| compound | symmetry | case | theory | remark | result | experimental value |
|---|---|---|---|---|---|---|
| Ga$_2$CdAs$_2$ | Cmmm, No. 65 | - | DFT (LDA) | - | energy of formation 0.10 eV per atom | - |
| Sb2S2Te | I4/mmm | at 1.5 GPa | DFT-r2SCAN | doubtful | density of states within about 0.2 eV of the Fermi level 0.107 states/eV per atom | - |
| scandium orthoaluminate | R3, No. 146 | biaxially strained by -0.5% in the (0001) plane | DFT-PBEsol | - | lattice constant a 5.028 Å; lattice constant c 27.23 Å; density 4.009 g/cm³; mean distance to the nearest neighbour 1.928 Å; shortest distance from Sc to its first shell of neighbours 1.987 Å; longest distance from Sc to its first shell of neighbours 2.202 Å | unstrained ScAlO3 (perovskite, Pnma): density = 4.28 g/cm³ |
| RbAuC2N2 | R-3 | +0.8% biaxial strain in the (0001) plane | DFT-PBE | - | strain normal to the (0001) plane -0.571 % | - |
| PtZrS$_2$Se$_2$ | - | isolated sheet, +0.75% equibiaxial in-plane strain | DFT-r2SCAN | - | mean distance to the nearest neighbour 2.473 Å; height between the outermost atoms 3.153 Å; shortest distance from Zr to its first shell of neighbours 2.464 Å; longest distance from Zr to its first shell of neighbours 2.839 Å | - |
| Ni$_2$Cr$_4$B | Fd-3m, No. 227 | - | DFT-PBE | - | volume 10.8 Å³ per atom | - |
| VRe$_2$S$_4$Se$_2$ | - | isolated sheet, +2% equibiaxial in-plane strain | DFT-PBEsol | doubtful | work function 4.18 eV | - |
| ZrHf$_2$SiO$_8$ | Cm, No. 8 | - | DFT-HSE06 | - | theoretical smallest direct gap 5.415 eV | - |
| SnBiSbS4 | - | sheet | PBE+D3(BJ) | doubtful | electron affinity 5.20 eV | - |
| ZrW$_2$Si$_2$ | I4/mmm, No. 139 | at the lattice parameters of Co$_2$ZrSi$_2$ | DFT-PBEsol | - | mean distance to the nearest neighbour 2.292 Å; mean distance from the W site to its 4 nearest neighbours 2.316 Å | - |
| orthorhombic lanthanum scandium oxide | Pnma, No. 62 | - | DFT-PBE | - | energy of formation -3.50 eV per atom | - |
| Al$_2$Co$_4$NbTi | Pmm2, No. 25 | uniaxial [001] strain of +2%, laterally clamped | DFT-PBEsol | - | mean distance to the nearest neighbour 2.492 Å; shortest distance from Ti to its first shell of neighbours 2.396 Å; longest distance from Ti to its first shell of neighbours 2.783 Å | - |
| In4PAs3 | P3m1 | - | DFT (LDA) | doubtful | elastic constant C44 22.57 GPa; Poisson's ratio (Hill average) 0.322; Vickers hardness (empirical estimate) 3.777 GPa; longitudinal speed of sound in a polycrystal 4.157 km/s; transverse speed of sound in a polycrystal 2.131 km/s; elastic Debye temperature 237.0 K | - |
| ordered Ga$_{0.5}$Al$_{0.5}$N | P3m1, No. 156 | - | DFT-PBEsol | - | lattice constant a 3.147 Å; lattice constant c 15.27 Å; density 4.745 g/cm³; mean distance to the nearest neighbour 1.912 Å | - |
| MoCo | Pm-3m | - | DFT-PBE | - | net moment 1.03 μB per atom | - |
| InPdLu | P-62m, No. 189 | biaxially strained by +2% in the (0001) plane | DFT-r2SCAN | - | lattice constant a 7.779 Å; lattice constant c 3.619 Å; density 10.41 g/cm³; mean distance to the nearest neighbour 2.856 Å; shortest distance from In to its first shell of neighbours 2.745 Å; longest distance from In to its first shell of neighbours 2.894 Å | unstrained InPdLu (Fe2P type, P-62m): a = 7.629, c = 3.684 Å |
| SnZnPt$_6$ | P4/mmm, No. 123 | uniaxial strain ∥ [001]: -2.4% | DFT-PBEsol | - | density of states within about 0.2 eV of the Fermi level 0.705 states/eV per atom; energy relative to the unstrained cell 3.999 meV/atom; uniaxial stress, positive in tension -3.277 GPa | - |
| Co$_5$Fe$_2$ | I4/mmm, No. 139 | biaxially strained by -0.5% in the (001) plane | PET-OMat-S (machine-learned potential) | - | energy relative to the unstrained cell 0.268 meV/atom; mean in-plane stress, positive in tension -0.831 GPa | - |
| MgPbSeTe | P3m1, No. 156 | - | DFT (LDA) | - | hole mass (harmonic mean over directions) 0.431 m_e | - |
| hexagonal gallium(III) phosphide | - | at the lattice parameters of AlP | DFT-PBEsol | - | elastic constant C33 180.3 GPa; elastic constant C44 42.33 GPa | - |
| GaIn$_2$P$_3$ | Imm2, No. 44 | uniaxial strain ∥ [010]: +1.6% | DFT-PBE | - | hole mass (harmonic mean over directions) 0.159 m_e | - |
| I$_{2}$InP$_{2}$V | P$\bar{6}$m2 | - | PBE+D3(BJ) | - | theoretical band gap 0.00 eV | - |
| ordered Ta$_{0.75}$Nb$_{0.25}$C | Pm-3m, No. 221 | +2.4% biaxial strain parallel to (001), zero out-of-plane strain | DFT-PBEsol | doubtful: it includes the strain energy of another functional's geometry | energy relative to the unstrained cell 53.84 meV/atom | - |
| ZnCdSSe | P3m1, No. 156 | +3% biaxial strain parallel to (11-20), zero out-of-plane strain | DFT (LDA) | - | hole mass (harmonic mean over directions) 0.234 m_e; energy relative to the unstrained cell 18.09 meV/atom; mean in-plane stress, positive in tension 4.204 GPa | - |